First-principles data

Within r2SCAN, Ba2SrGe6 [Immm, No. 71] is found to have an unscreened Drude plasma frequency ħω_p of 2.52 eV, a minimum principal-axis bare plasma energy ħω_p,min of 0.83 eV, an energy of the lowest plasmon mode of 1.26 eV, an interband transition threshold of 0.54 eV, an above-plasmon transparency window width of 0.00 eV and an opaque-surface solar absorptance α_sol of 61 %. La2RhCuZn4 [Amm2, No. 38] was studied in r2SCAN, where its unscreened Drude plasma frequency ħω_p equals 3.84 eV, its minimum principal-axis bare plasma energy ħω_p,min equals 2.97 eV, its energy of the lowest plasmon mode equals 12.39 eV, its opaque-surface solar absorptance α_sol equals 40 %, its daylight transmittance of a 10 nm film equals 21 % and its hyperbolic bandwidth equals 0.00 eV. Within r2SCAN, Ir2ZnSn2 [Immm, No. 71] is found to have an unscreened Drude plasma frequency ħω_p of 5.43 eV, a minimum principal-axis bare plasma energy ħω_p,min of 4.79 eV, an energy of the lowest plasmon mode of 14.83 eV, a Q_LSP (−ε′/ε″) at 633 nm of 0.29, an opaque-surface solar absorptance α_sol of 43 % and a daylight transmittance of a 10 nm film of 42 %. MgZrCu2 [Fm-3m, No. 225] was studied in r2SCAN, where its unscreened Drude plasma frequency ħω_p equals 4.34 eV, its energy of the lowest plasmon mode equals 13.63 eV, its Q_LSP (−ε′/ε″) at 633 nm equals 0.05, its opaque-surface solar absorptance α_sol equals 44 %, its daylight transmittance of a 10 nm film equals 34 % and its mean interband ε″ (800–2500 nm) equals 32. CuAgAu2 [Pmm2, No. 25] was studied in r2SCAN, where its unscreened Drude plasma frequency ħω_p equals 7.96 eV, its minimum principal-axis bare plasma energy ħω_p,min equals 7.66 eV, its Q_LSP (−ε′/ε″) at 633 nm equals 1.5, its opaque-surface solar absorptance α_sol equals 21 %, its daylight transmittance of a 10 nm film equals 41 % and its hyperbolic bandwidth equals 0.00 eV. Within r2SCAN, SrCaAg [Pnma, No. 62] is found to have an unscreened Drude plasma frequency ħω_p of 3.04 eV, a minimum principal-axis bare plasma energy ħω_p,min of 2.69 eV, an energy of the lowest plasmon mode of 4.25 eV, an above-plasmon transparency window width of 0.00 eV, a Q_LSP (−ε′/ε″) at 633 nm of 1.5 and an opaque-surface solar absorptance α_sol of 29 %. Y2Ir3PdGe4 [P-4m2, No. 115] was studied in r2SCAN, where its unscreened Drude plasma frequency ħω_p equals 3.96 eV, its minimum principal-axis bare plasma energy ħω_p,min equals 2.08 eV, its energy of the lowest plasmon mode equals 18.59 eV, its Q_LSP (−ε′/ε″) at 633 nm equals 0.42, its opaque-surface solar absorptance α_sol equals 41 % and its daylight transmittance of a 10 nm film equals 36 %. AgAu2Bi2 [P4/mbm, No. 127] was studied in r2SCAN, where its unscreened Drude plasma frequency ħω_p equals 5.84 eV, its minimum principal-axis bare plasma energy ħω_p,min equals 5.48 eV, its energy of the lowest plasmon mode equals 11.01 eV, its Q_LSP (−ε′/ε″) at 633 nm equals 0.45, its opaque-surface solar absorptance α_sol equals 30 % and its daylight transmittance of a 10 nm film equals 18 %. Fe12CoGe3 [Pm-3m, No. 221] was studied in r2SCAN, where its unscreened Drude plasma frequency ħω_p equals 4.98 eV, its Q_LSP (−ε′/ε″) at 633 nm equals 0.04, its opaque-surface solar absorptance α_sol equals 38 %, its daylight transmittance of a 10 nm film equals 22 % and its mean interband ε″ (800–2500 nm) equals 28. Within r2SCAN, RhPtBi2 [Pm, No. 6] is found to have an unscreened Drude plasma frequency ħω_p of 5.45 eV, a minimum principal-axis bare plasma energy ħω_p,min of 4.76 eV, an energy of the lowest plasmon mode of 14.52 eV, a Q_LSP (−ε′/ε″) at 633 nm of 0.30, an opaque-surface solar absorptance α_sol of 33 % and a daylight transmittance of a 10 nm film of 17 %. Hf2Pd4Au3 [C2/m] was studied in r2SCAN, where its unscreened Drude plasma frequency ħω_p equals 3.69 eV, its minimum principal-axis bare plasma energy ħω_p,min equals 3.21 eV, its energy of the lowest plasmon mode equals 12.05 eV, its opaque-surface solar absorptance α_sol equals 48 %, its daylight transmittance of a 10 nm film equals 21 % and its hyperbolic bandwidth equals 0.00 eV. Within r2SCAN, Ta2Nb3Au [P4/mmm, No. 123] is found to have an unscreened Drude plasma frequency ħω_p of 5.13 eV, a minimum principal-axis bare plasma energy ħω_p,min of 4.13 eV, an energy of the lowest plasmon mode of 15.17 eV, a Q_LSP (−ε′/ε″) at 633 nm of 0.29, an opaque-surface solar absorptance α_sol of 34 % and a daylight transmittance of a 10 nm film of 24 %. Within r2SCAN, Hf2Ga2Al3 [C2/m, No. 12] is found to have an unscreened Drude plasma frequency ħω_p of 4.16 eV, a minimum principal-axis bare plasma energy ħω_p,min of 3.89 eV, an energy of the lowest plasmon mode of 16.25 eV, an opaque-surface solar absorptance α_sol of 44 %, a daylight transmittance of a 10 nm film of 20 % and a hyperbolic bandwidth of 0.00 eV. Within r2SCAN, TiVAl6 [P4/mmm] is found to have an unscreened Drude plasma frequency ħω_p of 4.58 eV, a minimum principal-axis bare plasma energy ħω_p,min of 4.46 eV, an energy of the lowest plasmon mode of 16.79 eV, an opaque-surface solar absorptance α_sol of 42 %, a daylight transmittance of a 10 nm film of 22 % and a hyperbolic bandwidth of 0.00 eV. Zr3Zn [Pmma, No. 51] was studied in r2SCAN, where its unscreened Drude plasma frequency ħω_p equals 2.93 eV, its minimum principal-axis bare plasma energy ħω_p,min equals 1.91 eV, its energy of the lowest plasmon mode equals 15.55 eV, its Q_LSP (−ε′/ε″) at 633 nm equals 0.18, its opaque-surface solar absorptance α_sol equals 38 % and its daylight transmittance of a 10 nm film equals 22 %. Within r2SCAN, YZrCu [C2/m, No. 12] is found to have an unscreened Drude plasma frequency ħω_p of 2.59 eV, a minimum principal-axis bare plasma energy ħω_p,min of 1.97 eV, an energy of the lowest plasmon mode of 13.68 eV, a Q_LSP (−ε′/ε″) at 633 nm of 0.29, an opaque-surface solar absorptance α_sol of 39 % and a daylight transmittance of a 10 nm film of 23 %.